Simulation summary

MACE-MPA-0 (machine-learned potential) run on Zr2TiN3 in Immm finished: formation energy = -1.70 eV per atom
vdW-DF2 run on MgCdZn2O4 in Cmmm, +2.25% shear strain between [010] and [001] finished: energy relative to the unstrained cell = -0.133 meV/atom, shear stress = 0.349 GPa
SevenNet-0+D3(BJ) (machine-learned potential) run on BiTeF in P3m1, +1.6% uniaxial strain along [11-20] (remark: doubtful: it relaxed to a cell whose proportions differ from the given one's by over 8%) finished: volume = 24.5 Å³ per atom
HSE06 run on Sn2CdMgP4 in I-4 finished: theoretical smallest direct gap = 1.665 eV
LDA run on ordered MgSb1.5As0.5 in C2 finished: formation energy = -0.19 eV per atom
r²SCAN run on TaRu2Sb in P4/mmm, on the lattice of HfRu2Sb finished: mean distance to the nearest neighbour = 2.793 Å, mean distance from the Ta site to its 14 nearest neighbours = 2.976 Å
PBEsol run on InRh2NbTa in Cmcm finished: density of states within about 0.4 eV of the Fermi level = 0.779 states/eV per atom, highest zone-centre vibration of the computed cell = 249.1 cm⁻¹, energy of mixing from Ta2Rh2In and Nb2Rh2In in the I4/mmm structure = 1.772 meV/atom
r²SCAN run on SnHgCl6 in R-3 finished: density = 4.321 g/cm³, mean distance to the nearest neighbour = 2.490 Å, lattice constant a = 6.361 Å, lattice constant c = 17.51 Å, mean distance from the Hg site to its 6 nearest neighbours = 2.695 Å
HSE06 run on WScN3 in Pmc2_1 finished: theoretical smallest direct gap = 2.889 eV
r²SCAN run on VKBr6 in F-43m (remark: doubtful) finished: electron effective mass = 1.34 electron masses
PBEsol+D3(BJ) run on Ga3Mg6Si2Ge in C2, -1.6% biaxial strain in the (001) plane finished: theoretical band gap = 0.00 eV
HSE06 run on Zn3Cd4S5Te2 in R3m, at 3 GPa finished: theoretical band gap = 0.45 eV
PBEsol run on Ru3ZnSi2 in P4/mmm finished: density of states within about 0.4 eV of the Fermi level = 0.567 states/eV per atom
MACE-MPA-0 (machine-learned potential) run on Mg2Hg3O5 in I4/mmm finished: formation energy = -1.15 eV per atom
SevenNet-0 (machine-learned potential) run on HfSc2Se4 in Cmmm, on the lattice of Sc2HfS4 (remark: without LO-TO splitting) finished: highest zone-center phonon = 275 cm⁻¹
PET-OMat-S (machine-learned potential) run on SnPt2HfCa in I-4m2 finished: elastic constant C44 = 20.53 GPa, Poisson's ratio (Hill average) = 0.397, longitudinal speed of sound in a polycrystal = 3.513 km/s, transverse speed of sound in a polycrystal = 1.451 km/s, elastic Debye temperature = 173.5 K